First-principles data

Within r²SCAN+rVV10 on r²SCAN geometries, decohesion at a (10-10) layer of yttrium atoms substituting for aluminum in AlN (P6$_{3}$mc, no. 186) (wurtzite-type, 1 Y per 4 planar primitive cells (1.62 at./nm²), electrically neutral cell, fracture through the 1.79 Å gap between atomic planes, Al and N in the outermost layer of each face) (remark: not checked against measurements; may depend on the slab's thickness) is found to have a change in relaxed work of separation per Y atom (bulk-to-surface segregation energy, negative if embrittling) of -2.24 eV, a relaxed (W$_{sep}$ − W$_{sep}$,pure)/W$_{sep}$,pure of -11.1 % and a relaxed cleavage energy (sum over both faces) of 4.66 J/m^2.
Within r²SCAN, decohesion at a (111) layer of yttrium atoms substituting for copper in Cu (Fm-3m, no. 225) (1 Y per 4 primitive in-plane unit cells (planar density 4.52 × 10¹⁴ cm⁻²), electrically neutral cell, fracture plane between layers initially 2.06 Å apart) (remark: this method missed its lab check) is found to have a change in relaxed work of separation per Y atom (bulk-to-surface segregation energy, negative if embrittling) of -2.07 eV and a relaxed (W$_{sep}$ − W$_{sep}$,pure)/W$_{sep}$,pure of -47.8 %.
Within r²SCAN on rescaled PBEsol geometries, cleavage through a sheet of Y on Co sites in the (0001) plane of Co (P63/mmc) (4.78 Y per nm² or 1 per 4 primitive cells of the plane, neutral cell, cut between atomic planes 1.98 Å apart) (remark: the same calculation in PBEsol missed its lab check) is found to have a change in relaxed work of separation per Y atom (bulk-to-surface segregation energy, negative if embrittling) of -3.24 eV and a relaxed (W$_{sep}$ − W$_{sep}$,pure)/W$_{sep}$,pure of -56.1 %.